1. Ca2Cu (space group Pnma), (100) surface, ending in half a plane of Ca over half a plane of Ca and Cu: r2SCAN+rVV10 half the trace of the surface stress tensor (tensile positive) 0.4 N/m